Compound & Space group & System & Functional & Result \\
\hline
FeOPdTe & No. 129 & [110] axis strained uniaxially by -0.5% & MACE-MPA-0 (machine-learned potential) & E(ε) − E(0) 0.267 meV per atom; tension-positive uniaxial stress -0.964 GPa \\
Al$_3$AsP$_2$ & No. 44 & under biaxial strain of +0.5% in the (100) plane & GFN1-xTB (tight binding) & E(ε) − E(0) 0.465 meV per atom; avg. in-plane stress (+ = tension) 0.683 GPa \\